According to r²SCAN on r²SCAN+rVV10 geometries, an N atom (in C8H20N2Si; bonded to 2 C and Si, and to Mo of the surface) of reacted SiH2(NEt2)2 (split into C8H21N2Si (on Mo) and H (on Mo)) on clean Mo(110) (coverage 0.65 per nm²) (remark: other products may be lower) has a net Bader charge of the nitrogen atom in the ground state of -1.44 e, a N Bader charge (core-hole state, incl. hole charge) of -1.31 e and an extra electrons in the adsorbate's Bader volumes with the core hole relative to the ground state (overestimate of charge transfer) of 0.73.

At the r²SCAN+rVV10 level, Sc,H-codoped polar orthorhombic Hf<sub>0.5</sub>Zr<sub>0.5</sub>O<sub>2</sub> (Pca2₁) with Sc on 3.12% of cation sites and H on 1.56% of anion sites (stress-free, one quasi-random Zr16Hf15ScO63H cell) shows an effective number of nearest neighbors of O of 3.4, a mean bond length at O sites of 2.137 angstrom, an effective number of nearest neighbors of H of 3.0 and a mean bond length at H sites of 2.182 angstrom.

At the HSE06 ΔSCF level, a Si atom (bonded to 3 N at 1.73 to 1.80 Å; 1.7 Å from the defect's centre; 4.5 Å into the amorphous Si3N4 from the interface at the Ga face (0001) of GaN) at an N vacancy (charge 0; spin moment 1 μB; 3.4 Å into the amorphous Si3N4 from the interface at the Ga face (0001) of GaN) in a stack of Si3N4 on the polar faces of GaN (remark: atoms' shifts narrowly missed their lab check; one small model of the interface; the mean of any spin-split line; the frozen core made Si's shifts 12% too large in test molecules) shows a Si 2p chemical shift relative to the same atom in the absence of the defect of -0.82 eV.

At the DFT (r2SCAN) level, the Si-N pair (Si on Ru's site and interstitial N) in elemental ruthenium in P6<sub>3</sub>/mmc, no. 194 (96-site supercell, 1.71 Å apart, sharing no host neighbours, N beside 4 Ru) (remark: not checked against measurements; the interaction reaches far, so further shells and periodic images may matter) shows an E<sub>b</sub> (positive if bound) of 0.495 eV.

According to DD-r²SCAN, Ca on Al's site next to a vacancy of N in wurtzite AlN in P63mc (net spin 0 μB at charge +2 and 1 μB at charge +1) has a trap level E<sub>t</sub> − E<sub>v</sub> (2+/1+) of 1.90 eV and a trap depth E<sub>c</sub> − E<sub>t</sub> (2+/1+) of 4.75 eV.

At the r²SCAN+rVV10 level, a surface O atom (bonded to H and 3 La; donating an H bond to Cl; 0.4 Å above the adsorbate-free surface's top heavy atom) beside reacted HCl (split into Cl (on La) and H (on O)) on bare h-La<sub>2</sub>O<sub>3</sub>(0001) (coverage 0.83 per nm²) (remark: other products may be lower) shows a length of the O–H bond of 0.97 angstrom, an O-La bond length (min) of 2.43 angstrom, a max. O-La bond distance of 2.62 angstrom and a donated H-bond length (H···Cl) of 2.43 angstrom.

According to r²SCAN+rVV10, an MFM capacitor at V = 0 (film: Pca21 Hf<sub>0.5</sub>Zr<sub>0.5</sub>O<sub>2</sub> (001), both electrodes: TiN (111) with Ti termination) (8 cation planes thick, ordered alloy, rock-salt TiN strained to fit the film, abrupt single-domain model, polarization counted from cubic fluorite, with Al in place of the metal of the electrode's first plane at its top interface, polarized away from the top interface, at the interface that the polarization points toward) (remark: not checked against measurements; the film became distorted at an interface; the film reconstructed here) has an O(film)–Ti(electrode) contacts per unit interface area of 22.7 per nm², a minimum d(O–Ti) across the interface (film O, electrode Ti) of 2.06 angstrom, an average O(film)–Ti(electrode) contact distance of 2.16 angstrom, a Hf(film)–Ti(electrode) contacts per unit interface area of 12.6 per nm², a minimum d(Hf–Ti) across the interface (film Hf, electrode Ti) of 2.89 angstrom and an average Hf(film)–Ti(electrode) contact distance of 3.25 angstrom.

At the ωB97M-V//ωB97X-D3(BJ) level, gaseous TiCl4(CO) (name: carbonyltetrachlorotitanium) (remark: not checked against measurements; unsure, as CCSD(T) disagrees) shows an EA_ad of 3.21 eV and a VDE of the anion of 3.66 eV.

According to DFT (r2SCAN), an In atom (bonded to 5 O; 2.69 Å from the defect) at interstitial H (charge -1; as a hydroxyl; nearest metals Ga at 2.4 Å, Ga at 2.5 Å, In at 2.6 Å, In at 2.7 Å and Zn at 3.2 Å) in amorphous InGaZnO_x (In/Ga/Zn molar ratio 3/1/2) (remark: not checked against measurements; a learned potential made the glass; it may ionize in a larger cell; metals trap two of the electrons, and in HSE06 such forms are almost never as stable as charge +1; without the cell's charged background, about 0.2 eV higher per unit of positive charge; with the core hole its sign may differ) has an initial-state indium 1s core-electron binding energy minus its mean value in the film without defects of 0.34 eV and an initial-state contribution to the In 1s binding energy shift, referenced to the same atom with no defect present of -0.07 eV.

At the HSE06 ΔSCF on r²SCAN geometries level, Mg on Hf's site next to Zr on Hf's site in monoclinic HfO2 in P21/c (charge 0, atom: O with 1 O at 1.50 Å, 1 Hf at 2.19 Å, 1 Zr at 2.22 Å and 1 Mg at 2.27 Å, 2.2 Å from the defect) (remark: such values missed their lab check) shows an O 1s XPS chemical shift vs. the equivalent site in the defect-free crystal of 2.52 eV and an O 1s XPS chemical shift vs. the mean of all oxygen sites in the defect-free crystal of 2.26 eV.

According to optB88-vdW//rev-vdW-DF2, the surface reaction H<sub>2</sub>O* → OH* + H* over η2-CuAl(001) (Al/Cu termination, b < c < a setting) (remark: not checked against measurements) has a surface reaction energy ΔE, each adsorbate in its own cell of -1.07 eV.

At the LAK on r²SCAN geometries level, a Ga atom (bonded to 5 O; 3.91 Å from the defect) at an O vacancy with one H 2.2 Å away (charge -1; as H on metal; the missing O was bonded to 2 Ga and 1 Zn; the metals nearest to the vacant site are Ga at 1.6 Å, Ga at 1.7 Å, Zn at 2.4 Å, Ga at 3.0 Å and Ga at 3.1 Å) in amorphous Ga-Zn oxide (Ga:Zn = 5:1) (remark: such values missed their lab check; a learned potential made the glass; metals trap two of the electrons) shows a ⁷¹Ga C_Q of -6.9 MHz.

At the rev-vdW-DF2 level, cyclo[CH2CHCHCHCHCH] adsorbed on Ru/Si-terminated CsCl-type RuSi(110) precovered with 14.4 Si per nm² (0.97 nm² cell) (remark: this method missed its lab check on clean surfaces) shows an E<sub>f</sub> (vs. CH<sub>4</sub>(g), H<sub>2</sub>(g)) of 5.56 eV and a coverage-induced change in adsorption energy from the clean surface (positive if weaker) of 0.16 eV.

According to r²SCAN+rVV10, a pair of identically oriented GaSe monolayers undergoing interlayer slip from AbbA BccB to AbbA CaaC stacking (under a vertical pressure of 4 GPa, sites lettered from the bottom, anions in capitals) (remark: not checked against measurements) has a single-layer 2D elastic constant C<sub>12</sub> of 20.4 N/m.

At the hybrid DFT (HSE06) level, a threefold-coordinated Ge defect (bonded to three Ge) to which Cl is added, near the interface of GeO<sub>2</sub> on (001)-oriented Ge (0.8 Å into the Ge from interface 1) (remark: one site in one model) shows a net spin moment of the cell at charge 0 of 0.00 μB, a length of the shortest bond formed by the Cl atom, with Ge, charge state 0 of 2.170 angstrom and a partial charge of the chlorine atom from intrinsic atomic orbitals, charge state 0 of -0.25 e.

At the DFT (r2SCAN) level, an O atom (bonded to 1 In, 1 Ga and 1 Zn; 3.26 Å from the defect) at an O vacancy holding two H (charge 0; as two H on metals; the missing O was bonded to 2 Ga and 2 Zn; nearest metals Zn at 1.9 Å, Ga at 2.0 Å, Ga at 2.1 Å, Zn at 2.4 Å and Zn at 3.4 Å) in amorphous In-Ga-Zn oxide (In:Ga:Zn = 1:3:2) (remark: such values missed their lab check; a learned potential made the glass) shows a ¹⁷O quadrupole coupling constant (C_Q) of 6.65 MHz and a η (EFG) of 0.37.

According to r²SCAN+rVV10 on rev-vdW-DF2 geometries, an ordered monolayer of the carboxylic acid C11H5F17O2 (R-COOH → RCOO* + H*, R = 1H,1H,2H,2H-perfluorodecyl, H* on a surface anion) on bare GeO<sub>2</sub>(110) in the rutile structure (2.24 molecules per nm², 2 per cell) (remark: this kind of calculation missed its lab check; sensitive to the slab's thickness; such changes were mostly too negative) has a work function change upon coating (vacuum level shift, no band bending) of -1.87 eV.

At the DFT (PBEsol) level, the band of the Ti-O stretch of OH bonded to Ti (mixed with the bend of OH bonded to Ti; torsion of OH bonded to Ti; the higher in wavenumber of 2 such; 4 modes per cell) on hydroxylated anatase TiO2(001), with 4.7 terminal OH per nm² (1.3 nm² cell) (remark: not checked against measurements; the real surface's full reconstruction is left out) shows an I<sub>IR</sub> per cell (E ⊥ surface) of 130 km/mol.

According to HSE06 on r²SCAN geometries, cubic SrTiO<sub>3</sub> (Pm-3m) doped with Ce on 12.5% of the Ti sites (2.1×10²¹ cm⁻³) (periodic array of neutral dopants, at the undoped r2SCAN lattice, no spin-orbit coupling) (remark: not checked against measurements; forms that distort the whole host were lower) has a number of free carriers each dopant contributes to the host bands of 0.00.

According to DFT (r2SCAN), the V<sub>O</sub>-Ag<sub>Zn</sub> associate in wurtzite zinc monoxide in P6<sub>3</sub>mc, no. 186 (net spin 1 μB at charge +2 and 0 μB at charge +1) (remark: one charge would lose its carrier to a band; from an extrapolated curve; such values missed their lab check) has an E<sub>rel</sub> (q = +2, from the q = +1 geometry) of 0.52 eV.

According to transition-state theory on HSE06-D3(BJ)//r²SCAN+rVV10 with a ωB97M-V cluster correction, the etch step (*Si)(*SiH)2Si(OCH3) + HCl(g) → (*Si)(*SiH)SiCl(OCH3) + *SiH2 (HCl breaking the Si-Si chain bond) on Si(110), with one H on each top Si atom (1.25 nm² cell) (remark: r2SCAN+rVV10 missed its lab check on barriers) has a base-10 logarithm of the reaction rate in s⁻¹ per unoccupied site, starting from the gaseous reactant at 1 Torr and 25 °C of -22.9, a base-10 logarithm of the reaction rate in s⁻¹ per unoccupied site, starting from the gaseous reactant at 1 Torr and 250 °C of -11.8, a base-10 logarithm of the reaction rate in s⁻¹ per unoccupied site, starting from the gaseous reactant at 1 Torr and 600 °C of -5.7, a log10 of the forward rate constant (s⁻¹) at 25 °C, starting from the adsorbed reactant of -15.9 and a log10 of the forward rate constant (s⁻¹) at 250 °C, starting from the adsorbed reactant of -3.7.

At the r²SCAN on r²SCAN+rVV10 geometries level, the reaction Si-O + H2 → Si-H + H-O of one molecule with one Si-O bond in glassy ZrSiO<sub>4</sub> (at one 1.67 Å bond picked for a low product, with the attacked Si bonded to 4 O, and the leaving O to 1 Si and 2 Zr at angles of 98° and 105° to the bond) (remark: barely checked against measurements; a learned potential made the glass; probably about 0.2 eV too low, to judge by coupled cluster on molecules; the search is unsure in glasses with a metal) shows a transition state energy E<sub>TS</sub> (referenced to the free gas and pristine glass) of 1.84 eV and a ΔE‡ relative to the molecule's lowest minimum beside the bond of 1.81 eV.

According to DFT (r2SCAN), an O atom (bonded to 4 Zn; 3.17 Å from the defect) at interstitial H (charge +1; as a hydroxyl; nearest metals Zn at 2.4 Å, Zn at 2.4 Å, Zn at 2.5 Å, Zn at 2.8 Å and Zn at 2.8 Å) in a-In-Zn-O (cation ratio In:Zn = 1:5) (remark: such values missed their lab check; a learned potential made the glass) has a ¹⁷O quadrupole coupling constant (C_Q) of 3.80 MHz and a η (EFG) of 0.35.

At the hybrid DFT (HSE06) level, the Y<sub>Al</sub>-La<sub>Al</sub> associate in alpha-aluminum(III) oxide in R-3c, no. 167 (charge -1, spin 1/2, about C1 symmetry, nucleus: O with 2 Al at 1.78 to 1.93 Å, 1 Y at 2.08 Å and 1 La at 2.34 Å, 2.08 Å from the atom with the most spin) shows an isotropic ¹⁷O hyperfine constant A<sub>iso</sub> of -0.09 MHz, an A<sub>dip</sub>(¹⁷O) (A∥ = A<sub>iso</sub> + 2A_dip) of -3.39 MHz, a C<sub>Q</sub>(¹⁷O) of -4.38 MHz, a quadrupole asymmetry parameter of 0.30, a N↑ − N↓ in the atom's Voronoi cell of 0.065 electrons and a site-projected net spin of p character (PAW sphere) of 0.005 electrons.